Simulation summary

With LAK on r2SCAN geometries, we obtain for an O atom (bonded to 2 In and 1 Ga; 4.00 Å from the defect) at an O vacancy (charge 0; the missing O was bonded to 1 In and 2 Ga; nearest metals Ga at 1.3 Å, In at 1.9 Å, Ga at 2.0 Å, Zn at 3.3 Å and Ga at 3.4 Å) in amorphous In-Ga-Zn oxide (In:Ga:Zn = 1:4:1) (remark: such values missed their lab check; a learned potential made the glass) a quadrupole coupling C_Q of ¹⁷O of 5.52 MHz.
With r2SCAN, we obtain for an O atom (bonded to 3 In and 1 Ga; 3.85 Å from the defect) at an O vacancy holding two H (charge 0; as two H on metals; the missing O was bonded to 2 In and 2 Ga; nearest metals Ga at 2.2 Å, Ga at 2.2 Å, In at 2.3 Å, In at 2.8 Å and In at 3.4 Å) in amorphous In-Ga oxide (In:Ga = 1:1) (remark: such values missed their lab check; a learned potential made the glass) a quadrupole coupling C_Q of ¹⁷O of 2.41 MHz and a field-gradient asymmetry η of 0.39.
Calculations on an O atom (bonded to 1 In and 3 Zn; 3.28 Å from the defect) at interstitial H (charge +1; as a hydroxyl; nearest metals Zn at 2.3 Å, Zn at 2.3 Å, Zn at 2.6 Å, Zn at 2.6 Å and Zn at 2.7 Å) in amorphous indium zinc oxide with an atomic In:Zn ratio of 1:5 with HSE06 on r2SCAN geometries (remark: such values missed their lab check; a learned potential made the glass) yield a quadrupole coupling C_Q of ¹⁷O of -3.06 MHz.
Calculations on an O atom (bonded to 3 Ga at 1.87 to 1.94 Å) in amorphous indium gallium oxide with an atomic In:Ga ratio of 1:5 (defect-free, quenched sample 3) with r2SCAN (remark: such values missed their lab check; a learned potential made the glass) yield a quadrupole coupling C_Q of ¹⁷O of 6.55 MHz and a field-gradient asymmetry η of 0.49.